LuTi2AlGa3 (space group Fmm2); PET-OMAD-S (machine-learned potential); shear modulus (Hill average) 52.01 GPa; Young's modulus (Hill average) 131.5 GPa; highest zone-centre vibration of the computed cell 345.9 cm⁻¹; energy of mixing from LuTi2Ga4 and LuTi2Al4 in the I4/mmm structure -4.891 meV/atom; Poisson's ratio (Hill average) 0.264; longitudinal speed of sound in a polycrystal 4.775 km/s
Zr4PdAu (space group Cmmm); EAM (force field); shear modulus (Hill average) 23.29 GPa; Young's modulus (Hill average) 65.75 GPa; Poisson's ratio (Hill average) 0.412; longitudinal speed of sound in a polycrystal 4.255 km/s; transverse speed of sound in a polycrystal 1.649 km/s; elastic Debye temperature 199.9 K
LaAuGa (space group Imm2); PET-OMat-S (machine-learned potential); shear modulus (Hill average) 33.83 GPa; Young's modulus (Hill average) 87.39 GPa; highest zone-centre vibration of the computed cell 182.4 cm⁻¹; Poisson's ratio (Hill average) 0.292; longitudinal speed of sound in a polycrystal 3.476 km/s; transverse speed of sound in a polycrystal 1.885 km/s
MnZnSn2O6 (space group R3); MACE-MPA-0 (machine-learned potential); shear modulus (Hill average) 41.53 GPa; Young's modulus (Hill average) 113.8 GPa; elastic constant C11 264.7 GPa; elastic constant C12 138.9 GPa; elastic constant C13 88.66 GPa; elastic constant C33 186.1 GPa
Ti2AuC MAX phase; PET-OMAD-S (machine-learned potential); shear modulus (Hill average) 61.21 GPa; Young's modulus (Hill average) 162.4 GPa; elastic constant C11 244.5 GPa; elastic constant C12 103.8 GPa; elastic constant C13 108.0 GPa; elastic constant C33 279.6 GPa
Zr4N3 (space group R-3m); PET-MAD-S 1.6 (machine-learned potential) (remark: doubtful: the cell is unstable against strain in DFT); shear modulus (Hill average) 100.1 GPa; Young's modulus (Hill average) 249.4 GPa; elastic constant C11 310.4 GPa; elastic constant C12 82.37 GPa; elastic constant C13 98.99 GPa; elastic constant C33 293.4 GPa
Cd5Be3Se4Te4 (space group R3m); MACE-MPA-0 (machine-learned potential); shear modulus (Hill average) 14.25 GPa; Young's modulus (Hill average) 38.76 GPa; elastic constant C11 61.64 GPa; elastic constant C12 35.84 GPa; elastic constant C13 31.62 GPa; elastic constant C33 101.1 GPa
Sc2GeC (space group P63/mmc); MACE-MPA-0 (machine-learned potential); shear modulus (Hill average) 67.01 GPa; Young's modulus (Hill average) 163.1 GPa; elastic constant C11 180.4 GPa; elastic constant C12 65.26 GPa; elastic constant C13 40.56 GPa; elastic constant C33 212.2 GPa